Simulation summary

Ni₂Cu₂Ge (P3̄m1)
functional: LDA
D(E) averaged from about 0.2 eV below to about 0.2 eV above E_F: 0.552 states/eV per atom

VNbCSn (P3̄m1)
functional: LDA
D(E) averaged from about 0.2 eV below to about 0.2 eV above E_F: 0.569 states/eV per atom

Ti₂Ru₃IrAl₂ (P4/mmm)
functional: r²SCAN+SOC
D(E) averaged from about 0.2 eV below to about 0.2 eV above E_F: 0.274 states/eV per atom

Ta₃Sn (Pm3̄n), uniaxially strained by -1% along [111]
functional: HSE
remark: doubtful: the k-mesh, or the interpolation on it, may be too coarse
D(E) averaged from about 0.2 eV below to about 0.2 eV above E_F: 0.831 states/eV per atom

TaMo₈ (I4/mmm), at 3 GPa
functional: M11-L
D(E) averaged from about 0.2 eV below to about 0.2 eV above E_F: 0.449 states/eV per atom

RuPt₃ (Pmmm), cell parameters taken from RuIr₃
functional: r²SCAN
D(E) averaged from about 0.2 eV below to about 0.2 eV above E_F: 1.168 states/eV per atom

Sc₃ZnIn₃Si₂ (P6̄2m)
functional: r²SCAN+D3(BJ)-ATM+SOC
D(E) averaged from about 0.2 eV below to about 0.2 eV above E_F: 0.523 states/eV per atom

Ta₅V (P4/mmm)
functional: MS-PBEl
D(E) averaged from about 0.2 eV below to about 0.2 eV above E_F: 1.434 states/eV per atom